Simulation summary

PBE+D3(BJ) gives CuSbCl$_{2}$I$_{2}$ (space group P3m1) (under 3 GPa pressure) a density of states within about 0.2 eV of the Fermi energy of 0.570 states/eV per atom.
GGA-PBE gives SrCdRuO4 (space group I4mm) a density of states within about 0.2 eV of the Fermi energy of 0.456 states/eV per atom, a spin polarization near the Fermi level of 11.41 % and a maximum spin magnetic moment on a single atom of 0.158 μB.
GGA-PBE predicts that Ge$_{5}$Sn (space group R32) has a density of states within about 0.2 eV of the Fermi energy of 0.470 states/eV per atom.
AM05+SOC gives orthorhombic iridium monosilicide (+6.75% [100]/[010] shear strain) a density of states within about 0.2 eV of the Fermi energy of 0.394 states/eV per atom.
GGA-PBEsol gives WC-type niobium mononitride a density of states within about 0.2 eV of the Fermi energy of 0.119 states/eV per atom and an energy difference ΔE vs. the rock salt (B1) structure of -167.0 meV/atom.
WC gives ScGe$_{2}$GaTe$_{5}$ (space group P3m1) (fixed ScGe$_{2}$SbTe$_{5}$ cell) a density of states within about 0.2 eV of the Fermi energy of 0.371 states/eV per atom.
r2SCAN meta-GGA predicts that TiVO4 (space group I-4m2) (+6.75% shear strain between [110] and [001]) has a density of states within about 0.2 eV of the Fermi energy of 0.175 states/eV per atom, a spin polarization near the Fermi level of 99.94 % and a maximum spin magnetic moment on a single atom of 1.001 μB.
SCAN predicts that FeCoPtNi (space group Pmmm) ((001) in-plane biaxial strain of +1.6%) has a density of states within about 0.2 eV of the Fermi energy of 0.450 states/eV per atom, an average Fermi velocity of 4.845 10⁵ m/s, a spin polarization near the Fermi level of -33.69 % and a maximum spin magnetic moment on a single atom of 3.250 μB.
GGA-PBEsol gives L12 yttrium trialuminide a density of states within about 0.2 eV of the Fermi energy of 0.307 states/eV per atom, an average Fermi velocity of 7.902 10⁵ m/s, a modulus of rigidity (Hill average) of 65.53 GPa, a Hill-averaged Young's modulus of 154.8 GPa, a stiffness matrix element C11 of 164.7 GPa and a stiffness matrix element C12 of 39.11 GPa.
GGA-PBEsol predicts that LaFe$_{3}$O$_{6}$ (space group P3m1) (remark: not the ground state; doubtful) has a density of states within about 0.2 eV of the Fermi energy of 0.508 states/eV per atom.
DFT-LDA gives Pb4SiC3 (space group P3m1) (at 4 GPa) a density of states within about 0.2 eV of the Fermi energy of 0.254 states/eV per atom.
TPSS predicts that CoPd2Ni (space group Cm) has a density of states within about 0.2 eV of the Fermi energy of 1.188 states/eV per atom, an average Fermi velocity of 2.628 10⁵ m/s, a spin polarization near the Fermi level of -76.62 % and a maximum spin magnetic moment on a single atom of 1.989 μB.
LAK gives WMoO$_{5}$ (space group I4mm) a density of states within about 0.2 eV of the Fermi energy of 0.414 states/eV per atom.
GGA-PBEsol predicts that Ga2PSb (space group R3m) (on the lattice of Ga2AsSb) has a density of states within about 0.2 eV of the Fermi energy of 0.049 states/eV per atom.
optB88-vdW predicts that CuIn$_{3}$ (space group C2/m) has a density of states within about 0.2 eV of the Fermi energy of 0.378 states/eV per atom and an average Fermi velocity of 10.40 10⁵ m/s.
GGA-PBEsol predicts that Hf$_{2}$Zr$_{2}$C$_{3}$P (space group R$\bar{3}$m) has a density of states within about 0.2 eV of the Fermi energy of 0.163 states/eV per atom.
GGA-PBEsol gives layered perovskite Sr2MoO4 (space group I4/mmm) (-1.6% biaxial strain in the (100) plane) a density of states within about 0.2 eV of the Fermi energy of 0.367 states/eV per atom, a strain energy of 7.520 meV/atom and a direction-averaged in-plane stress σ$_{ip}$ (positive for tension) of -5.587 GPa.
GGA-PBE gives Ni$_{4}$AgCuSn$_{2}$ (space group R$\bar{3}$m) (uniaxial strain ∥ [1$\bar{1}$00]: +2.4%) a density of states within about 0.2 eV of the Fermi energy of 0.591 states/eV per atom, a strain energy of 0.898 meV/atom and an axial stress under uniaxial loading (tensile positive) of 0.442 GPa.
GGA-PBE predicts that Ti$_{3}$MoSi$_{4}$ (space group Pm) has a density of states within about 0.2 eV of the Fermi energy of 0.606 states/eV per atom.
r2SCAN meta-GGA predicts that silicon carbide (space group P$\bar{6}$m2) has a density of states within about 0.2 eV of the Fermi energy of 0.266 states/eV per atom and an average Fermi velocity of 11.32 10⁵ m/s.
GGA-PBE predicts that Ir$_{4}$Ga$_{3}$Si (space group Im$\bar{3}$m) has a density of states within about 0.2 eV of the Fermi energy of 0.715 states/eV per atom.
PW91 predicts that CeMg (space group Pm$\bar{3}$m) (uniaxial strain ∥ [001]: +2.4%) (remark: doubtful) has a density of states within about 0.2 eV of the Fermi energy of 3.491 states/eV per atom.
PBE+rVV10L predicts that TaMoSe$_{3}$Te (space group P3m1) has a density of states within about 0.2 eV of the Fermi energy of 0.459 states/eV per atom.
GGA-PBEsol predicts that CoMn$_{3}$Te$_{4}$ (space group P$\bar{3}$m1) (remark: not the ground state) has a density of states within about 0.2 eV of the Fermi energy of 0.950 states/eV per atom, a spin polarization near the Fermi level of -34.16 % and a maximum spin magnetic moment on a single atom of 3.320 μB.